Computed values

[GW (G0W0 from PBE)] ScCu2GaO4 in P-3m1, on the lattice of ScCu2InO4: theoretical band gap = 1.34 eV
[PET-MAD-S 1.6 (machine-learned potential)] tetragonal Li2BC2 in I4/mmm: lowest optical phonon at the zone centre (negative if imaginary) = 245.7 cm⁻¹
[GFN1-xTB (tight binding)] trigonal AlGa3N4 in P3m1, uniaxial strain ∥ [11-20]: -2.25%: lowest optical phonon at the zone centre (negative if imaginary) = 72.10 cm⁻¹
[DFT (LDA)] tetragonal potassium tetrafluoromanganate(II) in I4/mmm: volume = 15.3 Å³/atom